{"formula": "Pt2GeSi", "sg": "Pmc21", "case": "neutral Si on the Pt site (next to 2 Ge, 4 Pt and 4 Si), 32 atoms/cell", "xc": "DFT (LDA)", "mean outward shift of the defect site's first shell of neighbours [Å]": 0.024, "largest shift of a host atom [Å]": 0.259}
{"formula": "WSeTe", "sg": "P-6m2", "case": "neutral Se-on-Te antisite, 24-atom cell", "xc": "rev-vdW-DF2", "mean outward shift of the defect site's first shell of neighbours [Å]": -0.038, "largest shift of a host atom [Å]": 0.040}
{"formula": "scheelite-type silver perrhenate", "case": "neutral O vacancy, 24 atoms/cell", "xc": "DFT-r2SCAN", "mean outward shift of the defect site's first shell of neighbours [Å]": -0.025, "largest shift of a host atom [Å]": 1.440}
{"formula": "SnGe2Si3N8", "sg": "C2", "case": "neutral N vacancy (site 1 of 4), 28 atoms/cell", "xc": "DFT-PBEsol", "mean outward shift of the defect site's first shell of neighbours [Å]": -0.016, "largest shift of a host atom [Å]": 0.166}
{"formula": "HAl5O8", "sg": "P63mc", "case": "neutral O vacancy (site 2 of 4), 28-atom cell", "xc": "DFT-r2SCAN", "mean outward shift of the defect site's first shell of neighbours [Å]": -0.028, "largest shift of a host atom [Å]": 0.150}
{"formula": "CaHg", "sg": "Cmmm", "case": "neutral Ca vacancy, +1% biaxial strain in the (110) plane, 32-atom supercell", "xc": "DFT-PBEsol", "mean outward shift of the defect site's first shell of neighbours [Å]": 0.036, "largest shift of a host atom [Å]": 0.084}
{"formula": "LiNaAg2O2", "sg": "C2/c", "case": "neutral Na on the Li site, 24 atoms/cell", "xc": "DFT-PBE", "mean outward shift of the defect site's first shell of neighbours [Å]": 0.207, "largest shift of a host atom [Å]": 0.423}
{"formula": "TiNbSi4", "sg": "Amm2", "case": "neutral Nb vacancy, 30 atoms/cell", "xc": "DFT-PBEsol", "mean outward shift of the defect site's first shell of neighbours [Å]": -0.121, "largest shift of a host atom [Å]": 0.208}
{"formula": "In2PAs", "sg": "P1", "case": "neutral In on the As site (site 3 of 3), 24 atoms/cell", "xc": "DFT-PBEsol", "mean outward shift of the defect site's first shell of neighbours [Å]": 0.110, "largest shift of a host atom [Å]": 0.197}
{"formula": "La4Sb3", "sg": "I-43d", "case": "neutral Sb vacancy, 28 atoms/cell", "xc": "DFT-PBEsol", "mean outward shift of the defect site's first shell of neighbours [Å]": 0.033, "largest shift of a host atom [Å]": 0.090}
{"formula": "Ba3Sr2Ta2Nb2O15", "sg": "P3m1", "case": "neutral O vacancy (site 1 of 5), 24 atoms/cell", "xc": "DFT-PBEsol", "mean outward shift of the defect site's first shell of neighbours [Å]": 0.227, "largest shift of a host atom [Å]": 0.268}
{"formula": "AgAl", "sg": "P-6m2", "case": "neutral Ag vacancy, 36-atom cell", "xc": "DFT-PBEsol", "mean outward shift of the defect site's first shell of neighbours [Å]": -0.057, "largest shift of a host atom [Å]": 0.088}
{"formula": "SiGe", "sg": "P3m1", "case": "neutral Si vacancy (next to 3 Ge and 1 Si), 24 atoms/cell", "xc": "DFT-PBE", "mean outward shift of the defect site's first shell of neighbours [Å]": -0.135, "largest shift of a host atom [Å]": 0.304}
{"formula": "ScGaN2", "sg": "Pmmn", "case": "neutral Ga vacancy, 32 atoms/cell", "xc": "DFT-PBE", "mean outward shift of the defect site's first shell of neighbours [Å]": 0.118, "largest shift of a host atom [Å]": 0.180}
{"formula": "wurtzite MgO", "sg": "P63mc", "case": "neutral Mg vacancy, 36-atom cell", "xc": "DFT-PBE", "mean outward shift of the defect site's first shell of neighbours [Å]": 0.248, "largest shift of a host atom [Å]": 0.316}
{"formula": "Ti2NbMoN4", "sg": "P3m1", "case": "neutral Nb-on-Ti antisite (site 1 of 2), 32-atom cell", "xc": "DFT-PBEsol", "mean outward shift of the defect site's first shell of neighbours [Å]": 0.020, "largest shift of a host atom [Å]": 0.035}
{"formula": "MgZnO2", "sg": "P3m1", "case": "neutral Zn vacancy (site 2 of 3), 36-atom cell", "xc": "DFT-PBEsol", "mean outward shift of the defect site's first shell of neighbours [Å]": 0.303, "largest shift of a host atom [Å]": 0.437}
{"formula": "NbWS4", "sg": "P-6m2", "case": "neutral W-on-Nb antisite, 24-atom cell", "xc": "PBE+D3(BJ)", "mean outward shift of the defect site's first shell of neighbours [Å]": -0.036, "largest shift of a host atom [Å]": 0.051}
{"formula": "Y3Sc2InN6", "sg": "Pm", "case": "neutral Sc vacancy (site 1 of 2), 24 atoms/cell", "xc": "DFT-PBEsol", "mean outward shift of the defect site's first shell of neighbours [Å]": 0.170, "largest shift of a host atom [Å]": 0.191}
{"formula": "GaB6As", "sg": "C2", "case": "neutral B vacancy (site 11 of 12), 32-atom cell", "xc": "DFT-r2SCAN", "mean outward shift of the defect site's first shell of neighbours [Å]": -0.184, "largest shift of a host atom [Å]": 1.099}
{"formula": "rhombohedral antimony", "sg": "R-3m", "case": "neutral single vacancy, 32 atoms/cell", "xc": "DFT-PBEsol", "mean outward shift of the defect site's first shell of neighbours [Å]": -0.051, "largest shift of a host atom [Å]": 0.190}
{"formula": "Mg3Sn", "sg": "P63/mmc", "case": "neutral Sn-on-Mg antisite, 24-atom cell", "xc": "DFT-r2SCAN", "mean outward shift of the defect site's first shell of neighbours [Å]": 0.029, "largest shift of a host atom [Å]": 0.164}
{"formula": "TaTiC2", "sg": "P4/mmm", "case": "neutral Ta-on-Ti antisite, 32-atom cell", "xc": "DFT-PBE", "mean outward shift of the defect site's first shell of neighbours [Å]": 0.013, "largest shift of a host atom [Å]": 0.018}
{"formula": "WPt6Al6", "sg": "Cm", "case": "neutral Al vacancy (site 2 of 4), 26 atoms/cell", "xc": "DFT-PBEsol", "mean outward shift of the defect site's first shell of neighbours [Å]": -0.043, "largest shift of a host atom [Å]": 0.167}
{"formula": "CdZnS2", "sg": "R3m", "case": "neutral Cd vacancy, 28 atoms/cell", "xc": "DFT-PBEsol", "mean outward shift of the defect site's first shell of neighbours [Å]": -0.229, "largest shift of a host atom [Å]": 0.304}
{"formula": "Bi2RuFeO6", "sg": "R3", "case": "neutral Bi vacancy (site 1 of 2), 30 atoms/cell", "xc": "DFT-PBE", "remark": "not the ground state; doubtful", "mean outward shift of the defect site's first shell of neighbours [Å]": 0.264, "largest shift of a host atom [Å]": 0.644}
{"formula": "Hf4TiCN4", "sg": "Cm", "case": "neutral Hf vacancy (site 4 of 4), 30-atom cell", "xc": "DFT-PBE", "mean outward shift of the defect site's first shell of neighbours [Å]": 0.072, "largest shift of a host atom [Å]": 0.082}
{"formula": "Ga3AlN4", "sg": "P3m1", "case": "neutral Ga vacancy (site 2 of 3), 32 atoms/cell", "xc": "DFT (LDA)", "mean outward shift of the defect site's first shell of neighbours [Å]": 0.171, "largest shift of a host atom [Å]": 0.174}
{"formula": "Li3AlGa2S3Se3", "sg": "Cm", "case": "neutral Li vacancy (site 2 of 2), 36 atoms/cell", "xc": "rVV10", "mean outward shift of the defect site's first shell of neighbours [Å]": 0.035, "largest shift of a host atom [Å]": 0.115}
{"formula": "A15 Zr3Sn", "case": "neutral Zr on the Sn site, 32 atoms/cell", "xc": "DFT-PBEsol", "mean outward shift of the defect site's first shell of neighbours [Å]": -0.029, "largest shift of a host atom [Å]": 0.050}
{"formula": "Ta6SnGe", "sg": "Pm-3", "case": "neutral Ge vacancy, 32 atoms/cell", "xc": "DFT-PBEsol", "mean outward shift of the defect site's first shell of neighbours [Å]": 0.058, "largest shift of a host atom [Å]": 0.065}
{"formula": "β-indium monoselenide", "case": "neutral In on the Se site, 32 atoms/cell", "xc": "PBE+D3(BJ)", "mean outward shift of the defect site's first shell of neighbours [Å]": -0.066, "largest shift of a host atom [Å]": 0.113}